Calculated properties

r2SCAN run on RuIrGa3 (I4mm), (110) surface finished: surface energy = 1.25 J/m2
r2SCAN run on trigonal Ti4Pt2B9 (P3m1, no. 156), (0001) surface plane finished: surface energy = 1.84 J/m2